compound; space group; method; theoretical band gap [eV]
MgZrO3; Amm2; DFT (LDA); 1.95